DFT results

At the rev-vdW-DF2 level, Si(nPr)(OMe)3 adsorbed on bare Ru(0001) (intact molecule, surface coverage 0.63 nm^-2) shows a shortest adsorbate–surface O–Ru distance of 2.26 angstrom.